- Nb2MoSe2Te4 (P3m1): HSE06 hybrid DFT density of states within about 0.4 eV of the Fermi energy 0.483 states/eV per atom
- Ir (C2/m): HSE06 hybrid DFT density of states within about 0.4 eV of the Fermi energy 0.795 states/eV per atom